First-principles data

## otherwise clean InAs(001) with the β2(2×4) reconstruction, reaction PH3(g) + CH3* → PH2* + CH4(g) (exchange with a surface group; the molecule's H atom bonds to the surface group's C atom, and the rest of the molecule stays on the surface) at a surface In atom at the trench's edge, a neighbouring As bears H, 2.96 nm² cell
r2SCAN+rVV10 results
remark: not checked against measurements
adsorption energy before reaction (negative if bound): -0.72 eV
reaction energy (from the separated reactants to the separated products): -0.51 eV
reaction energy (from the separated reactants to the separated products, at the best site found): -0.93 eV
reaction energy (from the separated reactants to the adsorbed products, before desorption): -0.77 eV
desorption energy of the gaseous product: 0.26 eV

## amorphous In-Ga-Zn oxide (In:Ga:Zn = 3:2:1), O atom (bonded to 2 In and 1 Ga; 2.59 Å from the defect) at interstitial H (charge -1; as H on metal; nearest metals In at 1.8 Å, In at 2.2 Å, Ga at 3.0 Å, Zn at 3.6 Å and In at 3.7 Å)
r2SCAN results
remark: such values missed their lab check; a learned potential made the glass; usually not the lowest form at this charge; includes a lasting rearrangement of the glass
quadrupole coupling C_Q of ¹⁷O: 5.84 MHz
field-gradient asymmetry η: 0.63